Simulation summary

1. tetragonal AlPd6Mo (P4/mmm): PET-OMat-S (machine-learned potential) G_VRH 74.49 GPa, Young's modulus E in the Hill approximation 194.8 GPa, elastic tensor component C11 246.5 GPa, elastic tensor component C12 129.1 GPa, elastic tensor component C13 131.9 GPa, elastic tensor component C33 238.6 GPa